Calculations on Rb2TeBr4 [I4/mmm, tetragonal] with HLE17 yield a mean electron effective mass of 1.11 electron masses.

Calculations on SrAuIn2Ge [I4mm] (-0.5% uniaxial strain along [110]) with HSE03 yield a computed band gap of 0.00 eV.

With PBEsol, we obtain for HgO [R3m] a lowest optical phonon at the zone centre (negative if imaginary) of 16.53 cm⁻¹.

Calculations on Sn2HfGeN4 [Cm, monoclinic] (under uniaxial strain of +1% in the [010] direction) with r2SCAN yield a lowest optical phonon at the zone centre (negative if imaginary) of 85.21 cm⁻¹, a mean electronic relative permittivity of 8.560 and a long-wavelength refractive index (mean over directions) of 2.926.

With PBEsol, we obtain for CaLaNb2O6 [R32, rhombohedral] a formation energy of -2.87 eV per atom.

With r2SCAN, we obtain for Cd2Mg3ZnTe6 [P1, triclinic] a computed smallest direct gap of 2.077 eV.

With PET-MAD-S 1.6+D3(BJ) (machine-learned potential), we obtain for Al2NP [Pmc21, orthorhombic] (remark: without LO-TO splitting) a highest zone-center phonon frequency of 669 cm⁻¹.

Calculations on KRhTe2 [P-3m1, trigonal] with PBEsol on HSE06 bands with spin–orbit coupling yield an electron mobility at 300 K (mean over directions) of 485.2 cm²/(V s), an electron mobility at 300 K (in the basal plane) of 618.1 cm²/(V s), an electron mobility at 300 K (along c) of 219.4 cm²/(V s), a hole mobility at 300 K (mean over directions) of 150.8 cm²/(V s), a hole mobility at 300 K (in the basal plane) of 215.9 cm²/(V s) and a hole mobility at 300 K (along c) of 20.75 cm²/(V s).

With PBEsol, we obtain for NaCaLaBr6 [P3, trigonal] a lowest optical phonon at the zone centre (negative if imaginary) of 46.74 cm⁻¹, a mean electronic relative permittivity of 4.283, a long-wavelength refractive index (mean over directions) of 2.070 and a birefringence (extraordinary less ordinary index) of 0.046.

Calculations on GaAlB3N5 [R3m, rhombohedral] with PBEsol yield a mean electron effective mass of 0.44 electron masses.

With SevenNet-l3i5 (machine-learned potential), we obtain for ZnAlB4 [Immm, orthorhombic] (remark: without LO-TO splitting) a highest zone-center phonon frequency of 881 cm⁻¹.

Calculations on CuGe2Te3 [Imm2] with PBEsol yield a formation energy of -0.03 eV per atom.